First-principles data

Q: What does PBE+D3(BJ) give for O2 Sn1 Zn1 in P4mm, #99?
A: The V/N is 16.8 Å^3/atom.

Q: What does rev-vdW-DF2 give for Mg3Zn in Pm-3m?
A: The electronic density of states near the Fermi level (within about 0.2 eV) is 0.402 states/eV per atom and the average electron speed at the Fermi level is 11.35 10⁵ m/s.

Q: What does LDA give for an atomically thin sheet of Ge1 S1 Se1 (biaxially strained in plane by -3%)?
A: The lowest optical phonon frequency at Γ (imaginary shown as negative) is 127.2 cm-1.

Task: estimate the r2SCAN result for Pt2 Si2 Th1 in P4/nmm, #129 ((001) biaxial strain, ε = -2%).
Answer: electronic density of states near the Fermi level (within about 0.2 eV) 0.322 states/eV per atom and mean in-plane stress σ∥ (positive = tensile) -4.709 GPa

Q: What does LDA give for Ga1 Ni6 Si1 in P4/mmm, #123 (uniaxial [110] strain of +1%)?
A: The avg. transverse strain εT is -0.313 %.

Q: What does BLYP give for cubic perovskite lead metastannate (remark: doubtful)?
A: The hole conductivity effective mass (directional harmonic mean) is 1.562 m0.

Q: What does PBE give for CsSb2Se6 in Fd-3m?
A: The electronic density of states near the Fermi level (within about 0.4 eV) is 0.547 states/eV per atom.

Q: What does PBE+D3(BJ) give for GaVGe2 in R3m (at 1 GPa)?
A: The ΔV/V is -1.124 %.